DFT results

Within transition-state theory on optB88-vdW//r2SCAN+rVV10, the reaction MoO2Br2 → MoO2Br* + Br* on amorphous Ta₂O₅ with 4.7 OH/nm² (surface cell area 1.27 nm², p = 10 Pa) (remark: r2SCAN+rVV10 missed its lab check on sticking probabilities; a higher saddle may lie on the way; includes a surface proton's move; one patch of a glass that a learned potential made; other bonds change too; the product can fall back, so it assumes a further step that takes 1 s; the saddle may be that of another motion; the slab has a lower form; with estimated vibrations) is found to have a log10 of the net rate per site in s⁻¹ at 150 °C, ignoring competing reactions of 4.2, a log10 of the net rate per site in s⁻¹ at 250 °C, ignoring competing reactions of 3.9, a log10 of the net rate per site in s⁻¹ at 350 °C, ignoring competing reactions of 1.3 and a log10 of the net rate per site in s⁻¹ at 450 °C, ignoring competing reactions of -0.9. The recoil ejection of F from the surface of Si(111), with one H on each top Si atom, then modified (H replaced by F: 2.6 per nm²) (kick along the outward normal to the F atom, which has 1 F-Si bond to the surface and is outermost, 1.15 nm² cell at 0 K, one trajectory after a recoil of 6.659 eV) was studied in r2SCAN molecular dynamics, where its force on fluorine directed back towards the surface at 6.87 fs equals 3.96 eV/Å, its force on fluorine directed back towards the surface at 15.18 fs equals 2.95 eV/Å, its force on fluorine directed back towards the surface at 24.18 fs equals 2.13 eV/Å, its force on fluorine directed back towards the surface at 36.18 fs equals 1.02 eV/Å, its force on fluorine directed back towards the surface at 51.18 fs equals 0.42 eV/Å and its force on fluorine directed back towards the surface at 67.68 fs equals 0.26 eV/Å. gaseous Ga(MeCp)Me (name: methyl(methylcyclopentadienyl)gallium) was studied in ωB97X-D3(BJ), where its ZPE equals 3.990 eV. Within DFT-HSE06, C on Si's site next to Mg on Si's site in alpha-quartz SiO2 (P3221) (charge -1, spin 1/2, about C1 symmetry, nucleus: Si with 4 O at 1.60 to 1.66 Å, 1.66 Å from the atom with the most spin) (remark: the isotropic part lacks core polarization) is found to have a ²⁹Si isotropic hyperfine coupling constant of 38.4 MHz and an anisotropic ²⁹Si hyperfine constant b (A∥ = a + 2b) of -0.78 MHz. Within scalar-relativistic r2SCAN, a free pair of neutral oxygen and arsenic atoms (lowest-energy state found, zero impact parameter, as a function of c.m. collision energy) (remark: not checked against measurements) is found to have a turning-point distance for a collision energy of 1 eV of 1.274 Å, a turning-point distance for a collision energy of 3 eV of 1.237 Å, a turning-point distance for a collision energy of 10 eV of 1.149 Å, a turning-point distance for a collision energy of 30 eV of 1.015 Å, a turning-point distance for a collision energy of 100 eV of 0.817 Å and a turning-point distance for a collision energy of 300 eV of 0.603 Å. a free-standing (001) film of 2 cation layers cut from polar orthorhombic (Pca21) HfO2 (polar axis c, with 2 H2O taken up on each face and 1 × (H⁺ taken off on the positive face and H⁺ added on the negative face) per 26 Å² cell) was studied in r2SCAN+rVV10 (remark: not checked against measurements; rough, as the bare film leaves this phase), where its change in total energy per cell when the adsorbate-free film takes up H₂O (negative if stabilizing) equals -6.170 eV. Within DFT-r2SCAN, interstitial H near the interface of amorphous SiO₂ on amorphous InGaZnO₄ (model 2) (depth of 0.2 Å in amorphous InGaZnO₄ from interface 1, 1 O neighbor(s) in charge state +1, 1 In and 1 Zn neighbor(s) in charge state -1) (remark: one site in one model; one charge is only metastable; the glass itself may hold the carrier; includes a wider rearrangement of the stack; the same calculation in HSE06 missed its lab check) is found to have an E(+1/-1) − EV, with EV of amorphous InGaZnO₄ of 2.37 eV. An O atom (bonded to 2 In and 2 Zn; 2.55 Å from the defect) at an O vacancy (charge +2; the missing O was bonded to 3 In and 1 Zn; nearest metals In at 2.2 Å, Zn at 2.3 Å, In at 2.4 Å, In at 2.6 Å and Ga at 3.1 Å) in InGaZnO₄ in the amorphous state was studied in HSE06 on r2SCAN geometries (remark: such values missed their lab check; a learned potential made the glass), where its nuclear quadrupole coupling constant C_Q of ¹⁷O equals 2.11 MHz. Within r2SCAN-D4//ωB97X-D3(BJ), gaseous NHEt (name: ethylaminyl radical) (remark: not checked against measurements) is found to have a vertical IE of 10.05 eV, an AIE (cation rearranges) of 5.46 eV, an E(neutral) − E(anion) with both at the neutral equilibrium geometry of 0.23 eV and a VDE of the anion of 0.44 eV. the reaction Ir(C2H4)2Cp(g) + 18 H2O(g) → Ir(s) + 9 CO2(g) + 49/2 H2(g) was studied in RPBE//rev-vdW-DF2 (remark: this method missed its lab check, putting depositions too far uphill), where its electronic reaction energy ΔEr equals 6.48 eV, its ΔG_rxn (200 °C, each gas at 1 bar) equals -5.07 eV, its ΔG_rxn (300 °C, each gas at 1 bar) equals -6.58 eV and its ΔG_rxn (400 °C, each gas at 1 bar) equals -8.17 eV. Within DFT-r2SCAN, an O vacancy with added N near the interface of amorphous HfO2 on amorphous In2O3 (0.0 Å into the amorphous HfO2 from interface 1) (remark: one site in one model; a lower structure may be missing; includes a wider rearrangement of the stack; not checked against measurements) is found to have a defect passivation energy, N₂ molecule reference, mid-gap Fermi level of amorphous In₂O₃ (negative = energy released) of 1.89 eV and a reaction energy of passivation by NH₃ with release of 3/2 H₂, Fermi level at midgap of amorphous In₂O₃ (negative = exothermic) of 2.88 eV. Within r2SCAN+rVV10, Ir_Pt in free-standing monolayer 1T-PtSe₂ (remark: not checked against measurements) is found to have a formation energy when neutral (from fcc Ir and fcc Pt) of 0.91 eV. polar orthorhombic (Pca21) ZrO2 with La on 6.25% of the cation sites, Ce on 3.12% of the cation sites and compensating vacancies on 1.56% of the O sites (stress-free, one quasi-random Zr29La2CeO63 cell) was studied in r2SCAN+rVV10 (remark: not checked against measurements), where its a equals 5.302 Å, its b equals 5.099 Å and its unit-cell edge c equals 5.149 Å. gaseous Te(OH)2 (name: dihydroxotellurium) was studied in binary-encounter-Bethe (BEB) theory on Hartree-Fock orbitals with an ωB97M-V threshold (remark: not checked against measurements), where its electron-impact total ionization cross section (TICS) at 70 eV equals 7.99 Å², its electron-impact total ionization cross section (TICS) at 100 eV equals 7.79 Å², its electron-impact total ionization cross section (TICS) at 200 eV equals 6.25 Å², its electron-impact total ionization cross section (TICS) at 500 eV equals 3.72 Å² and its electron-impact total ionization cross section (TICS) at 1000 eV equals 2.27 Å². the gas-phase dissociative ionization e⁻ + PCl2(NEtMe) → PCl2 + NEtMe⁺ (rearranged) + 2 e⁻ was studied in ωB97M-V//ωB97X-D3(BJ) (remark: not checked against measurements), where its thermochemical onset at 0 K equals 8.30 eV. Within scalar-relativistic ωB97M-V, an isolated pair of neutral F and Tl atoms (lowest electronic state found, relative to the separate atoms) (remark: not checked against measurements) is found to have an interaction energy ΔE_int at 0.6 Å of 629.3 eV, an interaction energy ΔE_int at 0.7 Å of 366.5 eV and an interaction energy ΔE_int at 0.8 Å of 221.6 eV. gaseous Fe(CO)4(OH2)⁺ (doublet, cation of: aquatetracarbonyliron) was studied in ωB97X-D3(BJ), where its Hirshfeld charge q(Fe) equals 0.10 e, its minimum Hirshfeld charge on a single CO ligand equals 0.13 e, its most positive carbonyl ligand charge (Hirshfeld) equals 0.16 e, its Hirshfeld charge on the aqua ligand equals 0.31 e, its Hirshfeld spin density on Fe equals 0.93 and its minimum Hirshfeld spin population on a single CO ligand equals 0.01. perovskite SrTiO3 with 1 Ba for Sr in 4 formula units ((111) film at -2% biaxial strain, space group Pm) was studied in r2SCAN+rVV10 (remark: not checked against measurements; for one orientation of the dopants), where its Δr_max(O) from the ideal site equals 0.05 Å. Ge(100)-(2×1) with one H on each dimer atom and adsorbed H₂O (undissociated, 0.78 molecules/nm²) was studied in rev-vdW-DF2//r2SCAN+rVV10 (remark: not checked against measurements), where its Ead (negative values indicate attraction to the surface) equals -0.21 eV. Within HSE06 on r2SCAN geometries, an In atom (neighbours O at 2.04, 2.05, 2.08 and 2.10 Å; nearest metal Zn at 3.05 Å; 2.53 Å from the defect) at an O vacancy (charge +1; the missing O was bonded to 4 In; nearest metals In at 1.9 Å, In at 2.1 Å, In at 2.5 Å, Zn at 2.9 Å and In at 2.9 Å) in amorphous In-Zn oxide (In:Zn = 1:2) (remark: not checked against measurements; a learned potential made the glass; it may ionize in a larger cell; this method's Ga and In couplings were 30 to 70% too small in two measured radicals; the isotropic part lacks core polarization; this form is never the stable one in HSE06) is found to have a ¹¹⁵In isotropic hyperfine coupling constant of 50.9 MHz, a ¹¹⁵In hyperfine interaction along the principal axis of weakest coupling of 49.0 MHz, a middle eigenvalue of the In-115 hyperfine matrix (ordered by magnitude) of 49.5 MHz and a principal hyperfine parameter Aii of ¹¹⁵In (largest in magnitude) of 54.1 MHz. 1,3-cyclohexadiene adsorbed on bare Cu(111) (undissociated, 1.14 molecules/nm²) was studied in rev-vdW-DF2 (remark: the same calculation in r2SCAN+rVV10 missed its lab check), where its Ead (negative values indicate attraction to the surface) equals -0.69 eV. Within transition-state theory on rev-vdW-DF2//r2SCAN+rVV10, the reaction O-GaMe2* + N2O → O-GaMe(OMe)* + N2 (oxidant's insertion; following O-H* + GaMe3 → O-GaMe2* + CH4; the grafted Ga is bonded to one O and one OH of the surface) on β-Ga₂O₃(010), hydroxylated, terminal OH 5.8 nm⁻², bridging OH 5.8 nm⁻² (cell cross-section 1.37 nm² parallel to the surface) (remark: not checked against measurements) is found to have a base-10 logarithm of the per-site rate (s⁻¹, per free site) of barrier crossing from the gas at 1 Torr and 100 °C of -19.4, a base-10 logarithm of the per-site rate (s⁻¹, per free site) of barrier crossing from the gas at 1 Torr and 200 °C of -14.6, a base-10 logarithm of the per-site rate (s⁻¹, per free site) of barrier crossing from the gas at 1 Torr and 300 °C of -11.5, a base-10 logarithm of the per-site rate (s⁻¹, per free site) of barrier crossing from the gas at 1 Torr and 400 °C of -9.2, a log10 of the surface reaction rate constant in s⁻¹, starting from the adsorbed state, at 100 °C of -12.7 and a log10 of the surface reaction rate constant in s⁻¹, starting from the adsorbed state, at 200 °C of -7.2. the gas-phase reaction SiCl(CH3)3 + cyclo[OSiH2OSiH2OSiH2] → Si(CH3)3(OSiH2OSiH2OSiH2Cl) (second reactant: a molecular model of a siloxane ring of three Si; surface modeled: silica) was studied in transition-state theory with Eckart tunneling on PBE0-D3(BJ)//ωB97X-D3(BJ) (remark: not checked against measurements; part of the path wasn't followed, so the barrier may be higher), where its log10 of the bimolecular rate constant in cm³/(molecule·s) at 100 °C (high-pressure limit) equals -35.2, its log10 of the bimolecular rate constant in cm³/(molecule·s) at 200 °C (high-pressure limit) equals -31.0, its log10 of the bimolecular rate constant in cm³/(molecule·s) at 300 °C (high-pressure limit) equals -28.2 and its log10 of the bimolecular rate constant in cm³/(molecule·s) at 400 °C (high-pressure limit) equals -26.2. the reaction of MoO₂Cl₂ with HCOOH to form MoO₂(HCOO)Cl and HCl in the gas phase was studied in transition-state theory with Eckart tunneling on PBE0-D3(BJ)//ωB97X-D3(BJ) (remark: the same calculation in ωB97M-V missed its lab check on rates), where its log10 of the bimolecular rate constant in cm³/(molecule·s) at 100 °C (high-pressure limit) equals -18.5, its log10 of the bimolecular rate constant in cm³/(molecule·s) at 200 °C (high-pressure limit) equals -17.7, its log10 of the bimolecular rate constant in cm³/(molecule·s) at 300 °C (high-pressure limit) equals -17.1 and its log10 of the bimolecular rate constant in cm³/(molecule·s) at 400 °C (high-pressure limit) equals -16.7.